r2SCAN+rVV10 gives antipolar orthorhombic (Pbca) Hf0.5Zr0.5O2 with C on 1.56% of the anion sites and compensating vacancies on 1.56% of the O sites (stress-free, one quasi-random Hf16Zr16CO62 cell) an effective coordination number of C of 3.9 and a mean bond length of C of 2.143 Å. HSE06 on r2SCAN geometries gives an In atom (neighbours O at 2.04, 2.11, 2.31 and 2.39 Å; H at 1.78 Å; nearest metal In at 3.23 Å; 1.78 Å from the defect) at an O vacancy holding one H (charge +1; as H on metal; the missing O was bonded to 3 In; nearest metals In at 2.1 Å, In at 2.3 Å, In at 2.4 Å, Zn at 3.1 Å and In at 3.8 Å) in amorphous In-Zn oxide (In:Zn = 5:1) (remark: such values missed their lab check, which had only other elements; a learned potential made the glass; the sign means little, as η is near 1) a quadrupole coupling C_Q of ¹¹⁵In of 347 MHz and a field-gradient asymmetry η of 0.88.